Computed values

At the r²SCAN level, FeSi-type osmium monosilicide [P2$_1$3] shows a bulk modulus of 224 GPa.

According to r²SCAN, trigonal Ca$_2$SF$_2$ [P-3m1] has a formation energy of -3.50 eV per atom.

At the HSE level, rhombohedral ordered Mg$_{0.5}$Hg$_{0.5}$O [R-3m] shows a calculated least direct gap of 1.93 eV, a density of 9.09 g/cm³ and an energy above competing phases of 204 meV/atom.

According to r²SCAN, hexagonal PrTb$_3$ [P6$_3$/mmc] (remark: 4f moments left out; the magnetic order is undecided) has a magnetic moment of 0.00 μB per atom.